Simulation summary

Formula & Case & Functional & Remark & log10 of the equilibrium site occupancy (fraction of sites) by the intact molecule at 250 °C, neglecting reactions \\
\hline
bare Ru(0001) & tris(acetylacetonato)ruthenium adsorbed on a full inhibitor layer of bis(dimethylamino)dimethylsilane (bound by SiMe2(NMe2)2 → SiC6H17N2* + ½ H2; 1.9 per nm²), less one molecule per cell,, 1.57 nm² cell, gas at 10 Pa & transition-state theory on rev-vdW-DF2//r2SCAN+rVV10 & not checked against measurements; it binds more strongly between the inhibitors; rates may be too high at low temperature; with estimated vibrations & -5.2 \\